First-principles data

1. amorphous SiO2 with 4.1×10¹⁴ OH/cm², bis(cyclopentadienyl)dimethylhafnium adsorbed, 1.45 nm² supercell, gas pressure 10 Pa: transition-state theory on r2SCAN+rVV10 (remark: not checked against measurements; one patch of a glass that a learned potential made; the slab has a lower form) base-10 logarithm of the equilibrium fractional coverage of the intact adsorbate at 250 °C, without reactions -3.7
2. W(110) (clean surface), (cyclopentadienyl)tris(dimethylamido)hafnium adsorbed on a full inhibitor layer of pyrrole (bound by pyrrole → C4H4N* + ½ H2; 4.7 per nm²), less one molecule per cell,, 1.48 nm² supercell, gas pressure 10 Pa: transition-state theory on optB88-vdW//r2SCAN+rVV10 (remark: not checked against measurements; with estimated vibrations) base-10 logarithm of the equilibrium fractional coverage of the intact adsorbate at 250 °C, without reactions -3.4